{"formula": "reconstructed variant of F-bearing amorphous SiO₂", "case": "one impact of a neutral 50 eV Ar atom, perpendicular impact, aimed 0.81 Å laterally from a surface F at the very top and 1.47 Å from a Si atom 1.3 Å beneath the top, 0 K slab", "xc": "PBEsol on r²SCAN geometries", "remark": "not checked against measurements; a longer run might end differently; one trajectory, not a mean; a learned potential made the glass", "ΔE_final of the relaxed Ar-holding slab and everything that left it, at rest, relative to the untouched slab plus free Ar [eV]": 2.96}